DFT results

| compound | space group | method | absorption of a small sphere in water (400 to 700 nm) [μm²/μm³] | absorption of a small sphere in water (700 to 1350 nm) [μm²/μm³] |
|---|---|---|---|---|
| Co3RuIr4 | P4/mmm | r²SCAN | 7.6 | 2.0 |